{"compound": "Mg₅SrGe₃", "space_group": "Cmcm, no. 63", "method": "r²SCAN", "plasma energy [eV]": 0.58, "RMS Fermi velocity [×10⁵ m/s]": 2.87, "ρλ [×10⁻¹⁶ Ω m²]": 451, "ħω_p,min [eV]": 0.42, "Drude plasma energy (maximum over directions) [eV]": 0.71, "resistivity × MFP along the best axis [×10⁻¹⁶ Ω m²]": 309}
{"compound": "BaYNi2P2", "space_group": "P-3m1", "method": "r²SCAN", "plasma energy [eV]": 3.76, "RMS Fermi velocity [×10⁵ m/s]": 5.79, "ρλ [×10⁻¹⁶ Ω m²]": 20.5, "ħω_p,min [eV]": 1.57, "Drude plasma energy (maximum over directions) [eV]": 4.48, "resistivity × MFP along the best axis [×10⁻¹⁶ Ω m²]": 14.6}
{"compound": "Ni₃HfP₂", "space_group": "C2/m, no. 12", "method": "r²SCAN", "plasma energy [eV]": 2.50, "RMS Fermi velocity [×10⁵ m/s]": 2.55, "ρλ [×10⁻¹⁶ Ω m²]": 21.6, "ħω_p,min [eV]": 2.07, "Drude plasma energy (maximum over directions) [eV]": 2.70, "resistivity × MFP along the best axis [×10⁻¹⁶ Ω m²]": 18.7}
{"compound": "Sn₃Pt₇", "space_group": "C2/m, no. 12", "method": "r²SCAN", "plasma energy [eV]": 2.46, "RMS Fermi velocity [×10⁵ m/s]": 3.98, "ρλ [×10⁻¹⁶ Ω m²]": 34.7, "ħω_p,min [eV]": 2.10, "Drude plasma energy (maximum over directions) [eV]": 2.65, "resistivity × MFP along the best axis [×10⁻¹⁶ Ω m²]": 30.1}
{"compound": "Mg8In3Bi2", "space_group": "Cmmm", "method": "r²SCAN", "plasma energy [eV]": 3.54, "RMS Fermi velocity [×10⁵ m/s]": 6.21, "ρλ [×10⁻¹⁶ Ω m²]": 26.0, "ħω_p,min [eV]": 3.29, "Drude plasma energy (maximum over directions) [eV]": 3.96, "resistivity × MFP along the best axis [×10⁻¹⁶ Ω m²]": 21.4}
{"compound": "Fe₂MgP₂", "space_group": "I4/mmm, no. 139", "method": "r²SCAN", "plasma energy [eV]": 1.80, "RMS Fermi velocity [×10⁵ m/s]": 2.81, "ρλ [×10⁻¹⁶ Ω m²]": 46.5, "ħω_p,min [eV]": 1.76, "Drude plasma energy (maximum over directions) [eV]": 1.87, "resistivity × MFP along the best axis [×10⁻¹⁶ Ω m²]": 43.1}
{"compound": "SnScTe₃", "space_group": "P2₁/m, no. 11", "method": "r2SCAN+rVV10", "plasma energy [eV]": 1.77, "RMS Fermi velocity [×10⁵ m/s]": 2.55, "ρλ [×10⁻¹⁶ Ω m²]": 43.7, "ħω_p,min [eV]": 1.07, "Drude plasma energy (maximum over directions) [eV]": 2.30, "resistivity × MFP along the best axis [×10⁻¹⁶ Ω m²]": 26.9}
{"compound": "InPt₈Y₃", "space_group": "R3m, no. 160", "method": "r²SCAN", "plasma energy [eV]": 3.05, "RMS Fermi velocity [×10⁵ m/s]": 3.00, "ρλ [×10⁻¹⁶ Ω m²]": 17.3, "ħω_p,min [eV]": 2.91, "Drude plasma energy (maximum over directions) [eV]": 3.12, "resistivity × MFP along the best axis [×10⁻¹⁶ Ω m²]": 16.2}